Simulation summary

Si-I, Se_Si center, charge +1, spin 1/2, about Td symmetry, nucleus: Se with 4 Si at 2.51 to 2.54 Å, part of the defect, 2.51 Å from the atom with the most spin
functional: PBEsol on HSE06 geometries
N↑ − N↓ in the atom's Voronoi cell: 0.039 electrons